Simulation summary

[r2SCAN meta-GGA] Ba2Au2Zn3 (C2/m): elastic constant (C11) = 68.6 GPa, elastic constant (C12) = 43.9 GPa, elastic constant (C13) = 32.9 GPa, elastic constant (C22) = 76.3 GPa, elastic constant (C23) = 46.4 GPa, elastic constant (C33) = 67.0 GPa
[r²SCAN+rVV10] La4 P1 S2 Te1 (P2/m, #10): elastic constant (C46) = 26.5 GPa
[HSE06 hybrid DFT] Cs2 Sb2 Sr1 Yb1 (P-4m2, #115): calculated least direct gap = 1.99 eV, calculated band gap with spin-orbit coupling = 1.41 eV, calculated least direct gap with spin-orbit coupling = 1.43 eV
[r2SCAN meta-GGA] Co2 Rh2 Zr7 (Imm2, #44): field gradient Vzz (Co) = 6.04 ×10²¹ V/m², field gradient's asymmetry (Co) = 0.42, quadrupole coupling size (Co) = 61.4 MHz, highest NQR line (Co) = 12.9 MHz